First-principles data

Q: What does PBEsol+DMFT give for Ni2AlGa in P4/mmm, tetragonal?
A: The largest paramagnetic-state d-shell local moment at long times is 0.043 Bohr magnetons, the largest instantaneous d-electron local moment is 0.942 Bohr magnetons and the ratio of the quasiparticle effective mass to the band mass is 1.175.

Task: estimate the PBEsol+DMFT result for RhCuTe4 in P2/m (at 4 GPa).
Answer: largest paramagnetic-state d-shell local moment at long times 0.045 Bohr magnetons, largest instantaneous d-electron local moment 1.134 Bohr magnetons and ratio of the quasiparticle effective mass to the band mass 1.017

Q: What does PBEsol+DMFT give for BaIrNiAg in R3m, rhombohedral?
A: The largest paramagnetic-state d-shell local moment at long times is 0.222 Bohr magnetons, the largest instantaneous d-electron local moment is 1.018 Bohr magnetons and the ratio of the quasiparticle effective mass to the band mass is 1.379.

Task: estimate the PBEsol+DMFT result for TaTi2Si3C6 in P3m1, trigonal.
Answer: largest paramagnetic-state d-shell local moment at long times 0.130 Bohr magnetons, largest instantaneous d-electron local moment 1.478 Bohr magnetons and ratio of the quasiparticle effective mass to the band mass 1.050

Task: estimate the PBEsol+DMFT result for Sc3TiAu4 in P4/mmm, tetragonal (in the unit cell of Sc3TiIr4).
Answer: largest paramagnetic-state d-shell local moment at long times 0.429 Bohr magnetons, largest instantaneous d-electron local moment 1.727 Bohr magnetons and ratio of the quasiparticle effective mass to the band mass 1.151

Task: estimate the PBEsol+DMFT result for NaNbS2 in P-6m2, hexagonal.
Answer: largest paramagnetic-state d-shell local moment at long times 0.000 Bohr magnetons and largest instantaneous d-electron local moment 1.658 Bohr magnetons

Q: What does PBEsol+DMFT give for Li2NbAsO6 in R-3, rhombohedral?
A: The largest paramagnetic-state d-shell local moment at long times is 0.036 Bohr magnetons and the largest instantaneous d-electron local moment is 1.390 Bohr magnetons.

Task: estimate the PBEsol+DMFT result for MgMoBr6 in R-3, rhombohedral.
Answer: largest paramagnetic-state d-shell local moment at long times 1.873 Bohr magnetons, largest instantaneous d-electron local moment 2.372 Bohr magnetons and ratio of the quasiparticle effective mass to the band mass 2.894

Q: What does PBEsol+DMFT give for Cu2Sb-type MnAlGe in P4/nmm (at 10 GPa)?
A: The largest paramagnetic-state d-shell local moment at long times is 1.885 Bohr magnetons and the largest instantaneous d-electron local moment is 2.523 Bohr magnetons.

Task: estimate the PBEsol+DMFT result for VHf2S2Se4 in C2, monoclinic (in the unit cell of SnHf2S2Se4).
Answer: largest paramagnetic-state d-shell local moment at long times 1.268 Bohr magnetons, largest instantaneous d-electron local moment 2.023 Bohr magnetons and ratio of the quasiparticle effective mass to the band mass 2.187

Task: estimate the PBEsol+DMFT result for titanium diselenide in Fd-3m, cubic.
Answer: largest paramagnetic-state d-shell local moment at long times 0.062 Bohr magnetons and largest instantaneous d-electron local moment 1.456 Bohr magnetons

Q: What does PBEsol+DMFT give for HfMoN2 in P-6, hexagonal?
A: The largest paramagnetic-state d-shell local moment at long times is 0.092 Bohr magnetons, the largest instantaneous d-electron local moment is 1.739 Bohr magnetons and the ratio of the quasiparticle effective mass to the band mass is 1.102.